Computed values

Compound  Space group  System  Functional  Remark  Result
Mg-doped wurtzite ZnO with Mg on 33.3% of cation sites  -  0 GPa, one Zn32Mg16O48 quasirandom supercell, lowest of the unconstrained ferroelectric switching paths found, 48 formula units  r²SCAN  not checked against measurements; its saddle is one of uniform reversal  ferroelectric switching barrier 59.8 meV per formula unit
gaseous TiCl(OMe)3  -  name: chlorotrimethoxotitanium  ωB97M-V//ωB97X-D3(BJ)  -  ΔE_relax (cation, neutral geometry → cation geometry) -0.90 eV
amorphous InGaZnO4 of low density (4.75 g/cm³)  -  O atom (bonded to 2 In and 1 Ga; 2.73 Å from the defect) at an O vacancy holding two H (charge 0; as two H on metals; the missing O was bonded to 2 In and 1 Ga; nearest metals Ga at 1.7 Å, In at 2.0 Å, In at 2.4 Å, Ga at 3.3 Å and Zn at 3.8 Å)  r²SCAN  not checked against measurements; a learned potential made the glass; with the core hole its sign may differ  initial-state contribution to the O 1s binding energy shift from the average over O atoms in the defect-free film 0.05 eV; initial-state chemical shift of the O 1s XPS binding energy from the same atom's defect-free value 0.21 eV
pristine C54 TiSi2(001)  -  C atom (bonded to O and 2 C, and to Si of the surface) of intact adsorbed acetone, 0.64 nm⁻² coverage  RPBE ΔSCF on r²SCAN+rVV10 geometries  not checked against measurements; the thin slab distorts; the surface is metastable, as it has a lower form  core-level C 1s binding-energy shift (relative to C bonded to O and 2 C in gaseous acetone, after adding the adsorbate-free surface's work function) -4.15 eV
Ta  Im-3m  under a constant hydrostatic tension of 2 GPa, in tension along [100], other stresses relaxed, stress and strain counted from the hydrostatic state  r²SCAN  -  shortest interatomic distance d(Ta–Ta) at the highest stress for pairs that were neighbours before straining 2.94 angstrom; length of the longest original Ta–Ta bond at the stress maximum 3.86 angstrom
hexagonal La2O3  P-3m1  nitrogen substitutional on oxygen (NO), charge 0, spin 1/2, on the O site with 6 La at a mean 2.73 Å, about D3d symmetry, nucleus: La with 6 O at 2.35 to 2.73 Å and 1 N at 2.76 Å, 2.76 Å from the atom with the most spin, mean of 6 alike  r²SCAN on HSE06 geometries  -  local spin population from Voronoi analysis 0.006 electrons
Ti adatom on Al-terminated Cmmm Al2Ti(001)  -  ideally cut slab, most stable surface termination, lattice constants b > a  RPBE  not checked against measurements; its lowest form is Ti on Al's site plus Al adatom; uses lower magnetic states in which it wasn't relaxed; this ideal face wouldn't be stable in equilibrium  effective formation energy for the stoichiometric composition of the bulk at 300 °C, relative to that bulk 0.68 eV
cubic Ir  Fm-3m  substitutional niobium atom (NbIr)  LAK + defect scattering theory  spin-orbit coupling would change it  dilute-limit defect resistivity per at.% 2.69 μΩ cm per at.%
tetragonal Si1 Zr2  I4/mcm  monocrystalline with (110) top facet, current flow along [001], zero surface specularity  r²SCAN + a Boltzmann size-effect model  not checked against measurements; its bulk resistivity comes from a calculation that missed its lab check  ρ(295 K) of a square wire, w = h = 5 nm 23.6 μΩ-cm; ρ(295 K) of a square wire, w = h = 10 nm 17.7 μΩ-cm; ρ(295 K) of a square wire, w = h = 20 nm 14.6 μΩ-cm
H2O adsorbed on hydroxylated monoclinic HfO2(-111), with 2.3 terminal OH, 2.3 bridging OH and 2.3 H2O per nm²  -  adsorbed without dissociation, 0.76/nm²  r²SCAN+rVV10  -  deformation energy of the surface 0.47 eV; E(adsorbate in adsorbed geometry) − E(relaxed free adsorbate) 0.06 eV; E_int between the deformed adsorbate and surface -1.63 eV; ΔEc,nl on adsorption (nonlocal dispersion term) -0.15 eV; zero-point vibrational energy difference upon adsorption 0.12 eV; top harmonic vibrational wavenumber of the adsorbate 3726 cm-1
HfZrO4  Pc  Ta on Hf's site, an ordered alloy, in its lowest form at each charge  r²SCAN  not checked against measurements  relaxation volume in charge state +1 with the Fermi level at the valence band maximum -3.3 Å^3; relaxation volume (charge state +1, electron reservoir at the CBM) -1.2 Å^3; linear strain dependence of the formation energy under in-plane biaxial tension on (001), defect charge +1, Fermi level pinned at the valence band edge 51 meV/%; ∂E_form/∂ε for [100] uniaxial loading with free lateral relaxation, tensile strain positive, charge +1, Fermi energy at the VBM -12 meV/%
amorphous indium zinc oxide with an atomic In:Zn ratio of 1:1  -  Zn atom (bonded to 4 O at 1.90 to 2.19 Å), pristine structure from quench run 2  HSE06 on r²SCAN geometries  such values missed their lab check; a learned potential made the glass; the sign means little, as η is near 1  zinc-67 quadrupolar coupling C_Q 31.2 MHz
gas-phase ligand-exchange reaction ScCl3 + SiH3N(CH3)2 → Sc(N(CH3)2)Cl2 + SiH3Cl  -  -  r²SCAN-D4//ωB97X-D3(BJ)  not checked against measurements  enthalpy of reaction at 298 K 35.9 kJ mol⁻¹
gas-phase ion-pair formation e⁻ + NiCl2(NCMe) → NiCl(NCMe)⁺ + Cl⁻ + e⁻  -  NCMe: acetonitrile  B2GP-PLYP-D3(BJ)//ωB97X-D3(BJ)  not checked against measurements  thermochemical threshold at 0 K 7.17 eV
α-cristobalite SiO2(101) with 4.9 single silanols per nm²  -  band of the N-C stretch of CH2 bonded to C and N (mixed with the N-C stretch of CH3 bonded to N; skeletal bend at Hf bonded to three N and two O; the higher in wavenumber of 2 such; one mode per cell) at the reacting site after the step O-H* + Hf(NEtMe)4 → O-Hf(NEtMe)3* + HNEtMe, 1.6 nm² cell  r²SCAN+rVV10  the product may have lower forms  average interatomic distance in the bonds that stretch 1.459 angstrom; longitudinal Cartesian force constant between the bonded atoms 18.0 eV/Å²; relative weight of the specified vibration in the band 25 %
elementary step CH3CH* + * → CH3C* + H* on Al3Ti(110) with Al termination  -  -  harmonic transition-state theory on RPBE//rev-vdW-DF2  -  log₁₀ of the forward rate constant kf (s⁻¹) at 200 °C 7.8; log₁₀ of the forward rate constant kf (s⁻¹) at 300 °C 8.7; log₁₀ of the forward rate constant kf (s⁻¹) at 400 °C 9.4; log10 of the site-normalized backward rate constant in s⁻¹ at unit coverages, 300 °C 11.2
decomposition of adsorbed cyclo[CH(SiCl)CHCHCHCH] to adsorbed cyclo[CH(Si)CHCHCHCH] and adsorbed Cl on Si-terminated RhSi(011) (MnP structure type, cell axes b < a < c)  -  -  harmonic transition-state theory on rev-vdW-DF2  this method missed its lab check on barriers  log₁₀ of the forward rate constant kf (s⁻¹) at 200 °C 10.2; log₁₀ of the forward rate constant kf (s⁻¹) at 300 °C 10.7; log₁₀ of the forward rate constant kf (s⁻¹) at 400 °C 11.0; log10 of the site-normalized backward rate constant in s⁻¹ at unit coverages, 300 °C 11.9
gaseous PCl2  -  -  ωB97M-V//PBE0-D3(BJ)  -  spin multiplicity 2S+1 of the electronic ground state 2
polar orthorhombic Hf0.5Zr0.5O2 (space group 29) with cation-site Yb at 6.25% and compensating O vacancies on 1.56% of the O sublattice  -  zero stress, one Hf15Zr15Yb2O63 special quasirandom structure (SQS)  r²SCAN  not checked against measurements  mean high-frequency relative permittivity 4.80
amorphous Al2O3 with 7.2 OH/nm²  -  reaction C4H7O2* + H* → nPrCOOH at a full inhibitor layer of butanoic acid (bound by nPrCOOH + OH* → C4H7O2* + H2O; 4.5 per nm²), slab cell with a surface area of 1.11 nm²  transition-state theory on HSE06-D3(BJ)//r²SCAN+rVV10  r2SCAN+rVV10 missed its lab check on layers' densities and losses; one patch of a glass that a learned potential made; other bonds change too; the slab has a lower form  EA (Arrhenius) for volatile product desorption at 250 °C 1.15 eV; log10[k_des(product) (s⁻¹)] at 250 °C 7.9
CH2C(O)CHC(CH2)O on the Si-terminated PtSi(011) surface (axes b < a < c)  -  -  RPBE//rev-vdW-DF2  the same calculation in rev-vdW-DF2 missed its lab check  ΔE_form with CH4, H2O and H2 gases as the energy reference 6.02 eV
monoclinic O3 W1  P2_1/c  indium substitutional on tungsten (InW), using elemental reference phases for the atomic chemical potentials  r²SCAN with HSE06 band edges  not checked against measurements  formation energy with the Fermi level at midgap 7.29 eV; stable charge state q at midgap EF -3 e
β-Si3N4(0001) with 6.0 OH and 6.0 NH per nm²  -  reaction O-H* + HfCl4 → O-HfCl3* + HCl at a full inhibitor layer of bis(dimethylamino)dimethylsilane (bound by SiMe2(NMe2)2 + H* → SiC4H12N* + C2H7N; 2.0 per nm²), 1.50 nm² cell  r²SCAN+rVV10  the slab has a lower form  Bader charge on the reacting O atom in the transition state -1.52 e; Bader charge on the reacting H atom in the transition state 0.43 e; Bader charge on the reacting Hf atom in the transition state 2.54 e; Bader charge on the reacting Cl atom in the transition state -0.41 e
Al1 N1  -  lithium substitutional on aluminum (LiAl), dopant-favourable growth limit, (Δμ_Li, Δμ_Al) = (-0.56, -2.23) eV with respect to the elements  r²SCAN with HSE06 band edges  an unsure finite-size correction; not checked against measurements  defect formation energy at the valence band maximum (q = +4) 4.13 eV